vdW-DF-C09 predicts that Sn₂Cu [Fm3̄m, No. 225] (remark: doubtful) has a mean density of states in a window of roughly ±0.2 eV centred on EF of 0.482 states/eV per atom and a mean magnitude of the group velocity on the Fermi surface of 11.05 10⁵ m/s.
rev-vdW-DF2+SOC predicts that 1T-vanadium ditelluride (under uniaxial strain of +1% in the [0001] direction, other dimensions fixed) has a mean density of states in a window of roughly ±0.2 eV centred on EF of 0.741 states/eV per atom, a largest atomic spin magnetic moment of 0.826 μ_B and a largest single-atom μ_orb (magnitude) of 0.012 μ_B.
DFT-LDA gives Ba2IrPtO6 [Fm-3m] a mean density of states in a window of roughly ±0.2 eV centred on EF of 1.108 states/eV per atom.
BEEF-vdW predicts that CuNa₂Br₄ [Cmmm, No. 65] has a mean density of states in a window of roughly ±0.2 eV centred on EF of 0.501 states/eV per atom, a spin polarisation of the electronic states near the Fermi level of -93.59 % and a largest atomic spin magnetic moment of 0.430 μ_B.
DFT-LDA gives Sc₅Sb₄Se [I4/m, No. 87] (+0.75% uniaxial deformation along [100]) a mean density of states in a window of roughly ±0.2 eV centred on EF of 0.294 states/eV per atom.
HSE06+D3(BJ) predicts that HgF [P63mc] has a mean density of states in a window of roughly ±0.2 eV centred on EF of 0.202 states/eV per atom and a mean magnitude of the group velocity on the Fermi surface of 9.590 10⁵ m/s.
rev-vdW-DF2 gives HfZrTiTe6 [Cm] (+1% uniaxial strain along [010]) a mean density of states in a window of roughly ±0.2 eV centred on EF of 0.372 states/eV per atom, an energy difference ΔE with respect to the unstrained lattice of 0.553 meV/atom and a uniaxial stress (tension positive) of 0.657 GPa.
optB88-vdW predicts that ZnSn₂PbTe₄ [P4mm, No. 99] has a mean density of states in a window of roughly ±0.2 eV centred on EF of 0.148 states/eV per atom.
DFT-LDA gives PbGaPt₂Ca [P4/nmm, No. 129] (-2.4% (001) biaxial strain) a mean density of states in a window of roughly ±0.2 eV centred on EF of 0.469 states/eV per atom.
r2SCAN meta-GGA predicts that Pt₅Cr [Cmmm, No. 65] has a mean density of states in a window of roughly ±0.2 eV centred on EF of 1.224 states/eV per atom, a spin polarisation of the electronic states near the Fermi level of 38.23 % and a largest atomic spin magnetic moment of 3.060 μ_B.
DFT-LDA gives SnIr₇ [Fm3̄m, No. 225] (remark: doubtful: the average over energy may be far from the value at the Fermi level itself, and can even change the other way) a mean density of states in a window of roughly ±0.2 eV centred on EF of 0.845 states/eV per atom.
r2SCAN meta-GGA gives Cu₂PtMn [P4/mmm, No. 123] (5 GPa) a mean density of states in a window of roughly ±0.2 eV centred on EF of 0.207 states/eV per atom, a mean magnitude of the group velocity on the Fermi surface of 7.529 10⁵ m/s, a spin polarisation of the electronic states near the Fermi level of -11.47 %, a largest atomic spin magnetic moment of 4.132 μ_B and a M_orb for the most magnetic atomic species of 0.013 μ_B.